1. AlCaLiN2 [P2_1/c, no. 14]: r²SCAN per-atom electron population of the occupied Al(3p) states 0.9, occupied Al 3p band center relative to the valence band maximum -2.55 eV, per-atom electron population of the occupied N(2p) states 4.7, occupied N 2p band center relative to the valence band maximum -1.55 eV
2. TiMnNaS4 [P2/m, no. 10]: r²SCAN calculated total gap width in the non-metallic spin channel 0.76 eV
3. Rb3Cd2F7 [I4/mmm]: r²SCAN energy offset between the first and second valence bands 0.00 eV
4. K3Ag2NpCl9 [P-3m1]: r2SCAN+U per-atom electron population of the occupied K(3p) states 6.0, occupied K 3p band center relative to the valence band maximum -13.52 eV, per-atom electron population of the occupied Ag(4d) states 9.9, occupied Ag 4d band center relative to the valence band maximum -2.23 eV, per-atom electron population of the occupied Np(6d) states 2.1, per-atom electron population of the occupied Np(5f) states 3.8